Computed values

At the r²SCAN level, LaNi₂Au₃ (space group Imm2, #44) shows an avg. Bader vol. (La) of 18.8 Å^3, an avg. Bader vol. (Ni) of 13.1 Å^3 and an avg. Bader vol. (Au) of 20.1 Å^3.
According to r2SCAN+rVV10, Ba₅Mg₂Sb₅F (space group Cmcm, #63) has an avg. Bader vol. (Ba) of 29.1 Å^3, an avg. Bader vol. (Mg) of 8.8 Å^3, an avg. Bader vol. (Sb) of 52.8 Å^3 and an avg. Bader vol. (F) of 17.1 Å^3.